First-principles data

| crystal | space group | theory | result |
|---|---|---|---|
| LiYbC2N4 | Pbcn, no. 60 | HSE06 | calculated band gap 3.0 eV |
| AgNi8La3 | R3m, no. 160 | r²SCAN | small-sphere absorption in water over the 400–700 nm range 14 μm²/μm³; small-sphere absorption in water over the 700–1350 nm range 4.1 μm²/μm³ |
| AgSeF6 | P312, no. 149 | r²SCAN | Ag 4d PDOS per atom integrated over occupied states 9.7; silver 4d band centre (filled states only, Fermi level at zero) -1.74 eV; Se 4p PDOS per atom integrated over occupied states 1.5; selenium 4p band centre (filled states only, Fermi level at zero) -7.99 eV; F 2p PDOS per atom integrated over occupied states 5.4; fluorine 2p band centre (filled states only, Fermi level at zero) -4.61 eV |
| YEr2K3S6 | C2/m, no. 12 | r²SCAN+rVV10 | formation energy -2.2 eV per atom |
| Y6AsSe5 | C2/m, no. 12 | r²SCAN | cell volume per atom 24 Å³ per atom |
| In7Ti5Hf | Imm2, no. 44 | r²SCAN | modulus of the Hf atomic spin moment with SO coupling 0.20 μB; modulus of the Ti atomic spin moment with SO coupling 0.72 μB; total spin moment (SOC included) 4.34 μB per formula unit |
| SbI3Br2Cl6 | P-1 | r²SCAN+rVV10 | stiffness coefficient c45 0.1 GPa; stiffness coefficient c46 0.4 GPa; stiffness coefficient c56 2.3 GPa |
| ZnGeP | C2/m | HSE06 | calculated Eg (direct) 0.75 eV; calculated Eg (with SOC) 0.45 eV; calculated lowest direct bandgap including spin-orbit interaction 0.75 eV |
| Pd2FeO6 | P-31m, no. 162 | r²SCAN+rVV10 | distance between the nearest iron and oxygen atoms 1.95 Å; distance between the nearest palladium and oxygen atoms 2.00 Å |
| In5Au4Sr2 | Immm, no. 71 | r²SCAN | real dielectric function ε1(633 nm) -15; imaginary part of the relative permittivity at 633 nm 21 |
| MoSc6Sb2 | P-62m, no. 189 | r²SCAN | average Bader charge of Sc 1.33 e; average Bader charge of Mo -3.78 e; average Bader charge of Sb -2.10 e |
| C6H18Cl2N18NiO4 | P3, no. 143 | r²SCAN+rVV10 | distance between the nearest nitrogen and hydrogen atoms 1.02 Å; distance between the nearest carbon and hydrogen atoms 1.08 Å; distance between the nearest carbon and nitrogen atoms 1.30 Å; distance between the nearest oxygen and chlorine atoms 1.45 Å; distance between the nearest nickel and nitrogen atoms 2.02 Å; distance between the nearest hydrogen and chlorine atoms 2.24 Å |